DFT results

[HSE06] Cd3ZnSe4 in P-43m: calculated widest gap near the Fermi level = 1.669 eV, calculated gap between filled and empty levels = 1.669 eV
[ωB97X] ScSbSe2Te in P1, neutral native Se interstitial, 40 atoms/cell: calculated widest gap near the Fermi level = 5.546 eV, calculated gap between filled and empty levels = 5.546 eV